We ran PBEsol on rhombohedral CuGaLaNi (#160) and found that its lowest q = 0 optical phonon frequency ν_opt (minus sign if imaginary) is 85.77 cm⁻¹.
We ran PET-OMat-S (machine-learned potential) on rhombohedral Fe4Ni3Pt (#160) and found that its lowest q = 0 optical phonon frequency ν_opt (minus sign if imaginary) is 37.20 cm⁻¹.
We ran PET-OMat-S (machine-learned potential) on monoclinic CsS2V (#15) and found that its lowest q = 0 optical phonon frequency ν_opt (minus sign if imaginary) is 37.30 cm⁻¹.
We ran PET-MAD-S 1.6 (machine-learned potential) on Ti4AlSiN2 (P-6m2) and found that its lowest q = 0 optical phonon frequency ν_opt (minus sign if imaginary) is 117.4 cm⁻¹.
When Y4Ge2N (I4/mmm) is calculated with PBEsol, the lowest q = 0 optical phonon frequency ν_opt (minus sign if imaginary) is 96.09 cm⁻¹.
When monoclinic Co2Ni6Pd (#12) is calculated with SevenNet-l3i5 (machine-learned potential), the lowest q = 0 optical phonon frequency ν_opt (minus sign if imaginary) is 112.3 cm⁻¹.
When monoclinic IrSnTe4 (#12) is calculated with PBEsol, the lowest q = 0 optical phonon frequency ν_opt (minus sign if imaginary) is 56.35 cm⁻¹.
We ran PET-OMat-S (machine-learned potential) on tetragonal C2NNbTi2 (#107) and found that its lowest q = 0 optical phonon frequency ν_opt (minus sign if imaginary) is 192.5 cm⁻¹.